Simulation summary

[LDA] ZnSnSSe, sheet (remark: doubtful): electron affinity (EA) = 4.21 eV
[optB88-vdW] SrHN(001) surface (#63), 13.6 Å thick: electron affinity (EA) = 1.67 eV
[HSE06] AgZnInTe3 (Cm), (010) surface, 8.9 Å film: electron affinity (EA) = 3.59 eV
[r2SCAN] HgCd4S2Se3(11-20) surface (#160), 8.5 Å thick: electron affinity (EA) = 4.35 eV
[HSE06] AcHO2(100) surface (#4), 4.2 Å thick: electron affinity (EA) = 1.19 eV
[rVV10] Pt2S3Se (#8), sheet, number of layers: 2 (remark: doubtful): electron affinity (EA) = 5.34 eV
[HSEsol] RbAg2Cl3 (Immm), (010) surface, 8.2 Å film: electron affinity (EA) = 3.08 eV
[TASK] In2PBi(110) surface (#122), 8.9 Å thick: electron affinity (EA) = 3.40 eV